We ran r2SCAN+SOC on a neutral ruthenium vacancy defect (site 3 of 3) in Ru5Pt (P-6m2, hexagonal) (+1.5% biaxial strain in the (0001) plane, 24-atom supercell) and found that its density of states within about 0.4 eV of the Fermi energy is 1.114 states/eV per atom.

When the (100) surface of ε-dititanium nitride (film thickness 5.0 Å) is calculated with DFT (r2SCAN), the surface energy per unit area is 2.87 J/m2.

We ran TPSS on a neutral silicon-on-copper antisite defect in Cu2CoSiS4 (I-42m, tetragonal) (32 atoms/cell) (remark: not the ground state) and found that its density of states within about 0.4 eV of the Fermi energy is 0.206 states/eV per atom, its spin polarization near the Fermi level is -86.98 %, its total magnetization of the cell is 9.002 Bohr magnetons and its highest spin moment of any atom is 1.851 Bohr magnetons.

We ran MACE-MPA-0 (machine-learned potential) on a neutral ruthenium vacancy defect (next to 4 Pt and 8 Ru) in Ru2Pt (R32, rhombohedral) (24-atom supercell, Pt-rich conditions) and found that its energy of formation is 1.71 eV.